DFT results

compound, symmetry, system, functional, remark, result, observed
hexagonal boron nitride, -, interstitial Mg atom (Mg_i), G₀W₀@r2SCAN + r2SCAN+rVV10 relaxation energies, a lower state may be missing; the carriers may be the host's own; an unsure finite-size correction; the host's gap may be too narrow; not converged with the cell's size; not checked against measurements, (+1/+2) charge transition level above the VBM 4.27 eV, -
sinoite (disilicon dinitride oxide), -, interstitial W atom (W_i), G₀W₀@r2SCAN + r2SCAN relaxation energies, "a lower state may be missing; spin-orbit coupling matters here, and is left out; less sure for a partly filled d or f shell; the host's gap may be too narrow; not converged with the cell's size; not checked against measurements", (-2/-1) charge transition level above the VBM 5.89 eV, -
InP (indium phosphide), -, "interstitial H atom neighboring a B atom occupying an In lattice site (H_i–B_In), lowest-energy structure taken separately for each charge", DFT-r2SCAN, -, "(-1/+1) charge transition level above the VBM 0.77 eV; pressure dependence of the (+1/-1) level above EV, d(ET − EV)/dP -29 meV/GPa; rate of change with pressure of EC − ET for the (+1/-1) level 115 meV/GPa", -
monoclinic hafnium oxide, -, "vacant Hf site (VHf), net spin moment: 1 μB for charge +1, 0 μB for charge 0", HISS, the same atoms are lower as another defect; this method missed its lab check, (0/+1) charge transition level above the VBM 1.26 eV; (0/+1) charge transition level below the CBM 5.31 eV, -
(OH)_Se defect in isolated 1L 1T-PtSe2, -, -, rev-vdW-DF2, its spin or shape changed in this method; such values missed their lab check, (0/+1) charge transition level above the VBM 0.60 eV; (0/+1) charge transition level below the CBM 0.71 eV; CTL (+1/0) w.r.t. vacuum -5.26 eV; (-1/0) charge transition level above the VBM 1.22 eV; (-1/0) charge transition level below the CBM 0.08 eV; CTL (0/-1) w.r.t. vacuum -4.64 eV, -
ordered Sc0.125Al0.875N, Cm, "Mg atom occupying a Sc lattice site (MgSc), ordered alloy", r2SCAN with HSE06 band edges + a polaron self-interaction correction, may be too deep; the host's gap may be too narrow; this method missed its lab check, (-1/0) charge transition level above the VBM 1.21 eV; (-1/0) charge transition level below the CBM 4.13 eV, -
diamond cubic Si, Fd-3m, interstitial Na, DD-RSH-CAM + a hydrogenic model with r2SCAN's band mass, a lower state may be missing; this method missed its lab check, (0/+1) charge transition level above the VBM 1.06 eV; (0/+1) charge transition level below the CBM 0.03 eV, "Si (Fd-3m): defect level below the conduction band 0.032 eV (for Na, donor, interstitial, ion-implanted, annealed 670 C), defect level below the conduction band 0.032 eV (for Na, donor, interstitial, implanted, annealed 670 C)"
C (carbon), Fd-3m, Pt on a lattice site (PtC), r2SCAN with HSE06 band edges, "spin-orbit coupling matters here, and is left out; less sure for a partly filled d or f shell; the host's gap may be too narrow", (0/+1) charge transition level above the VBM 2.64 eV; (0/+1) charge transition level below the CBM 2.66 eV, -
α-AlF3, R-3c, interstitial Ni, G₀W₀@r2SCAN + r2SCAN relaxation energies, a lower state may be missing; less sure for a partly filled d or f shell; the host's gap may be too narrow; not converged with the cell's size; not checked against measurements, (0/+1) charge transition level above the VBM 11.10 eV; (-1/0) charge transition level above the VBM 11.47 eV; (-2/-1) charge transition level above the VBM 12.11 eV, -
α-tin monoxide, P4/nmm, Nb atom occupying a Sn lattice site (NbSn), DFT-HSE06, an unsure finite-size correction; less sure for a partly filled d or f shell; a charge may not be stable; this method missed its lab check, (+1/+2) charge transition level above the VBM 0.20 eV; (+1/+2) charge transition level below the CBM 0.15 eV, -
cubic yttrium oxide, Ia-3, interstitial Ar atom (Ar_i), DFT-HSE06, the carriers may be the host's own; a lower state may be missing; the guest may have taken a host atom's site; the host's gap may be too narrow; this method missed its lab check, (0/+2) charge transition level above the VBM 1.05 eV; (0/+2) charge transition level below the CBM 4.60 eV, -
freestanding 2H-phase WSe2 monolayer with one Se atom replaced by W under 4% in-plane biaxial tension, -, -, rev-vdW-DF2, such values missed their lab check, (+1/+2) charge transition level above the VBM -0.45 eV; (+1/+2) charge transition level below the CBM 1.55 eV; CTL (+2/+1) w.r.t. vacuum -5.88 eV; (0/+1) charge transition level above the VBM 0.13 eV; (0/+1) charge transition level below the CBM 0.96 eV; CTL (+1/0) w.r.t. vacuum -5.29 eV, -
AlAs (aluminum arsenide), -, C atom occupying an Al lattice site (CAl), G₀W₀@r2SCAN + r2SCAN relaxation energies, not converged with the cell's size; not checked against measurements, (0/+1) charge transition level above the VBM 1.47 eV; (-1/0) charge transition level above the VBM 1.91 eV, -
monoclinic gallium oxide, -, interstitial F atom (F_i), r2SCAN with HSE06 band edges, a lower state may be missing; the guest may have taken a host atom's site; a charge may not be stable; an unsure finite-size correction; the carriers may be the host's own; the host's gap may be too narrow; the carriers probably lie mostly on the host's atoms, (+2/+3) charge transition level above the VBM 0.27 eV; (+2/+3) charge transition level below the CBM 3.93 eV, -
rutile tin dioxide, -, "Mg atom occupying a Sn lattice site (MgSn), lowest-energy structure taken separately for each charge", DFT-HSE06, not checked against measurements, "(-1/0) charge transition level above the VBM 0.94 eV; pressure dependence of the (0/-1) level above EV, d(ET − EV)/dP -3 meV/GPa; rate of change with pressure of EC − ET for the (0/-1) level 58 meV/GPa", -
Ge (germanium), -, "Mo on a lattice site (MoGe), net spin moment: 2 μB for charge 0, 1 μB for charge -1", DFT-r2SCAN, the spin is unsure; one charge would lose its carrier to a band; this method missed its lab check, (-1/0) charge transition level above the VBM 0.55 eV; (-1/0) charge transition level below the CBM -0.10 eV, -